Simulation summary

* zinc blende GaN with Mg on 2.08% of the cation sites and O on 2.08% of the anion sites, stress-free, one quasi-random Ga47MgN47O cell: HSE06 on r2SCAN+rVV10 geometries (remark: not checked against measurements) valence band top measured from that of the wurtzite phase, using anion alignment 0.03 eV, conduction band minimum relative to that of the wurtzite phase, anion-aligned -0.19 eV